crystal & symmetry & case & method & result \\
\hline
Al$_{2}$BAs$_{3}$ & P3m1 & +1% uniaxial strain parallel to [0001] & DFT-LDA & E(ε) − E(0) 1.026 meV/atom; uniaxial tensile stress (negative in compression) 1.796 GPa \\
La2NiCuC & P4/mmm & - & PET-OMat-S (machine-learned potential) & mean atomic volume 21 Å³ per atom \\